* MgRhCuSn (F-43m): r²SCAN+SOC density of states within about 0.2 eV of the Fermi level 0.387 states/eV per atom, mean Fermi velocity 8.319 10⁵ m/s